At the PBE0-D3(BJ) level, gaseous [Ga(OSiMe3)3]2 shows a shortest Ga-O distance (centre to ligand) of 1.768 Å, a longest Ga-O distance (centre to ligand) of 1.912 Å, an intrinsic atomic orbital charge on the central Ga of 1.19 e, a Bader charge on the central Ga of 1.99 e and a distance between the two central atoms of 2.862 Å.
At the ωB97X-D3(BJ) level, gaseous Ga(OEt)2⁻ (singlet, anion of: diethoxogallium) shows a shortest Ga-O distance (center to ligand) of 1.902 Å, a longest Ga-O distance (center to ligand) of 1.934 Å and a O-Ga-O angle of 95 degrees.